Cu3Zr2TiN6 (C2/m) | HSE06 hybrid DFT | theoretical energy gap 0.00 eV
rubidium calcium thorium oxide (Rb$_2$CaThO$_4$) (P2/m) | r2SCAN meta-GGA | minimum distance from Th to its nearest neighbors 2.279 Å | longest center-to-vertex distance in the Th coordination polyhedron 2.383 Å